Computed values

## Hf2ZrNi4Sb4 (I-42m), CB electrons
HSE06 + spin-orbit coupling results
peak thermoelectric power factor per relaxation time at room temperature: 12 ×10¹⁰ W/(m K² s)
peak thermoelectric power factor per relaxation time at 600 K: 37 ×10¹⁰ W/(m K² s)
peak thermoelectric power factor per relaxation time at 900 K: 69 ×10¹⁰ W/(m K² s)

## PtSiS (Pca21), at 300 K
r2SCAN results
upper cut-off frequency enclosing 50% of the integrated spectral thermal conductivity κ(ω) for 100 nm grains: 90 cm⁻¹
upper cut-off frequency enclosing 90% of the integrated spectral thermal conductivity κ(ω) for 100 nm grains: 146 cm⁻¹

## defect chalcopyrite ZnGa2Te4 (I-4)
r²SCAN+rVV10 and r²SCAN results
remark: signs depend on the cell's orientation
piezoelectric polarisation per unit strain, e14: 0.04 C m⁻²
piezoelectric polarisation per unit strain, e15: 0.04 C m⁻²
piezoelectric polarisation per unit strain, e31: 0.03 C m⁻²
piezoelectric polarisation per unit strain, e36: 0.06 C m⁻²

## BaZn2Ti2O7 (Imm2)
r2SCAN results
low-frequency dielectric constant: 22.4